Q: What does B2GP-PLYP-D3(BJ)//ωB97X-D3(BJ) give for dissociative electron attachment to gas-phase TaF5(THF) yielding TaF5⁻ and tetrahydrofuran (thf: tetrahydrofuran) (remark: not checked against measurements)?
A: The thermochemical threshold energy at 0 K is 0.29 eV.

Task: estimate the r²SCAN + dilute-defect thermodynamics result for V_Si in tetragonal Ta2Si [I4/mcm] (remark: not checked against measurements).
Answer: effective formation energy at low temperature (stoichiometric crystal) 2.71 eV

Task: estimate the PBEsol (partly with r²SCAN force constants) + T-matrix and Boltzmann transport result for Cu_In in c-In2O3 (indium site of S6 point symmetry, charge q = +2, scattering from mobile carriers omitted, [defect] = 1 × 10²⁶ m⁻³) (remark: the same calculation in r2SCAN missed its lab check on dopants that give free carriers; the defect's scattering is probably a little low; sensitive to a small gap between the defect's levels).
Answer: mean phonon-defect scattering rate (0.5 THz) 0.070 ns⁻¹, mean phonon-defect scattering rate (1 THz) 0.87 ns⁻¹, mean phonon-defect scattering rate (1.5 THz) 3.2 ns⁻¹, mean phonon-defect scattering rate (2 THz) 7.9 ns⁻¹, mean phonon-defect scattering rate (3 THz) 45 ns⁻¹ and mean phonon-defect scattering rate (4 THz) 66 ns⁻¹

Q: What does LAK on r²SCAN geometries give for an O atom (bonded to 3 Ga; 2.67 Å from the defect) at interstitial H (charge -1; as H on metal; nearest metals Ga at 1.6 Å, Ga at 2.4 Å, Ga at 2.9 Å, Ga at 3.0 Å and Zn at 3.1 Å) in a-Ga-Zn-O (cation ratio Ga:Zn = 5:1) (remark: such values missed their lab check; a learned potential made the glass; usually not the lowest form at this charge)?
A: The quadrupole coupling C_Q of ¹⁷O is 3.72 MHz.

Task: estimate the CCSD(T)//ωB97X-D3(BJ) result for the dipolar dissociation (DD) channel e⁻ + ScOCl → O⁻ + [ScCl]⁺ + e⁻ (gas phase) (remark: not checked against measurements).
Answer: thermochemical threshold energy at 0 K 12.39 eV

Task: estimate the r²SCAN + T-matrix and Boltzmann transport result for H_As in ZB InAs (1E20 defects/cm3 of charge +2, H shifted off its lattice site (interstitial-like, adjacent vacancy), phonon scattering by carriers not included) (remark: this method missed its lab check on dopants that give free carriers; the host's gap nearly or wholly closes in this functional).
Answer: lattice thermal conductivity at 300 K (with only the defect's mass change) 20.8 W/(m K)

Q: What does r2SCAN meta-GGA give for H interstitial in amorphous Ga-Zn-O (Ga:Zn = 1:1) (162-atom supercell, sample 8, EF at the CBM, referenced to ½H2) (remark: a learned potential made the glass; not checked against measurements)?
A: The formation energy at the most stable site (charge +1) is -0.69 eV, the formation energy at the most stable site (charge -1, counting only the hydride at -1) is 0.63 eV and the formation energy at the most stable site (charge -1, as a hydroxyl beside two trapped electrons) is 0.84 eV.

Task: estimate the HSE06 + Boltzmann transport with a constant mean free path result for CaRh2B2 [Fddd] (r2SCAN structure, axes a < b < c) (remark: the same calculation in r2SCAN missed its lab check).
Answer: ordinary weak-field Hall coefficient at 295 K (negative if electron-like) (field along a) 22.9 ×10⁻¹⁰ m³/C, ordinary weak-field Hall coefficient at 295 K (negative if electron-like) (field along b) 7.21 ×10⁻¹⁰ m³/C, ordinary weak-field Hall coefficient at 295 K (negative if electron-like) (field along c) -10.9 ×10⁻¹⁰ m³/C and ordinary weak-field Hall coefficient at 295 K (negative if electron-like) (averaged over directions) 6.41 ×10⁻¹⁰ m³/C

Q: What does LAK on r²SCAN geometries give for Si3Ge (P-4m2) with Ga on 6.25% of the Ge sites (7.5×10²⁰ cm⁻³) (ordered alloy, periodic array of neutral dopants, at the undoped r2SCAN lattice, no spin-orbit coupling) (remark: the same calculation in HSE06 missed its lab check)?
A: The optical effective mass of the holes is 0.361 m_e and the unscreened plasma energy is 1.70 eV.

Task: estimate the transition-state theory on r²SCAN+rVV10 result for isopropoxodimethylaluminium adsorbed on a full inhibitor layer of (dimethylamino)trimethylsilane (bound by SiMe3(NMe2) → SiC5H14N* + ½ H2; 2.0 per nm²), less one molecule per cell, on clean (110) surface of tungsten (surface cell area 1.48 nm², p = 10 Pa) (remark: not checked against measurements; with estimated vibrations).
Answer: log10 of the equilibrium fractional coverage by the intact molecule, ignoring reactions (250 °C) 0.0

Q: What does rev-vdW-DF2 with HSE06 band edges give for Bi_Si in 4H-SiC (Wyckoff site 2b, CN = 4 (C), d_avg = 1.89 Å, elemental reservoirs) (remark: a lower state may be missing; not converged with the cell's size; not checked against measurements)?
A: The formation energy with Fermi level in mid gap is 5.55 eV and the most stable charge with Fermi level in mid gap is 1 e.

Task: estimate the r²SCAN+rVV10 result for a c-HfO2 (111) slab in vacuum (Fm-3m, 5 cation layers) (at +1.5% biaxial strain, bare, held to its symmetry) (remark: not checked against measurements; keeps its phase only while its symmetry is held).
Answer: mean bond length of O bound to 3 cations (at the surface) 2.22 Å, mean Bader charge of O bound to 3 cations (at the surface) -1.35 e, mean bond length of O bound to 4 cations (at the surface) 2.18 Å and mean Bader charge of O bound to 4 cations (at the surface) -1.35 e

Task: estimate the ωB97X-D3(BJ) result for gaseous Me2C=CH2⁺ (doublet, cation of: isobutene).
Answer: shortest C-H bond length 1.085 Å, longest C-H bond length 1.106 Å, shortest C-C bond length 1.418 Å and longest C-C bond length 1.468 Å

Task: estimate the r²SCAN+rVV10 result for the reaction Si-O + HCl → Si-Cl + H-O of one molecule with one Si-O bond in fluorosilicate glass (SiOF) with 7% F (modelled as Si36F8O68) (at one 1.63 Å bond picked for a low transition state, with the attacked Si bonded to 4 O, and the leaving O to 2 Si at an angle of 132° to the bond) (remark: the glass is a bond-switching model; the highest of 2 saddles).
Answer: calculated gap of the cell at Γ (at the transition state) 5.88 eV

Task: estimate the scalar-relativistic CCSD(T) result for a neutral Ca atom interacting with a neutral Lu atom in vacuum (lowest electronic state found, head-on collision, vs. center-of-mass energy) (remark: not checked against measurements; less sure, as one determinant describes the pair poorly).
Answer: distance of closest approach (at 1 eV) 2.546 Å and distance of closest approach (at 3 eV) 2.161 Å

Task: estimate the RPBE//r²SCAN+rVV10 result for a full inhibitor layer of aniline (bound by aniline → C6H6N* + H*) on NiSi(010) (bare, space group Pnma, shortest axis b) (2.7 molecules per nm² in a 1.13 nm² surface cell) (remark: r2SCAN+rVV10 missed its lab check on layers' densities and losses; the slab has a lower form).
Answer: mean reaction energy per molecule 0.07 eV and reaction energy of putting back the most weakly held molecule 0.88 eV